Within harmonic transition-state theory on RPBE//rev-vdW-DF2, cleavage of a bond to H in BH₂N(C(CH₃)(NCH₃))(CH₃)* forming BHN(C(CH₃)(NCH₃))(CH₃)* and H* on ruthenium (10-11) is found to have a log10 of the reverse rate coefficient in s⁻¹ per surface site at 300 °C, for unit coverages of the reacting species of 8.4 and a log10 of the reactive sticking probability at 300 °C of 0.0. cyclo[CH(O)CHCH₂CH₂CHCH]* + O* → cyclo[CH(O)CHCHCH₂CHCH]* + OH* on Rh(100) was studied in harmonic transition-state theory on optB88-vdW//rev-vdW-DF2 (remark: the same calculation in rev-vdW-DF2 missed its lab check on barriers; a lower minimum than the products' lies just after the saddle), where its log10 of the reverse rate coefficient in s⁻¹ per surface site at 300 °C, for unit coverages of the reacting species equals -2.2. the reaction Ir(CH2CHCHCH2)(Cp)* + O* → Ir(cyclo[CCHCHCHCH])(CH2CHCHCH2)* + OH* on Ir(100) was studied in harmonic transition-state theory on r2SCAN+rVV10//rev-vdW-DF2 (remark: the same calculation in rev-vdW-DF2 missed its lab check on barriers; an adsorbate's ring lies on the surface, and has nearly left its metal), where its log10 of the reverse rate coefficient in s⁻¹ per surface site at 300 °C, for unit coverages of the reacting species equals -27.3.